With r²SCAN, we obtain for an O atom (bonded to 1 In and 2 Ga; 2.80 Å from the defect) at interstitial H (charge -1; as H on metal; nearest metals Ga at 1.8 Å, In at 1.8 Å, Zn at 2.9 Å, In at 3.0 Å and In at 3.3 Å) in amorphous In-Ga-Zn oxide (In:Ga:Zn = 3:1:2) (remark: not checked against measurements; a learned potential made the glass; usually not the lowest form at this charge; without the cell's charged background, about 0.2 eV higher per unit of positive charge; with the core hole its sign may differ) an O 1s binding energy shift in the initial-state approximation, relative to the O mean in the pristine film of -0.16 eV and an initial-state contribution to the O 1s binding energy shift, referenced to the same atom with no defect present of -0.12 eV.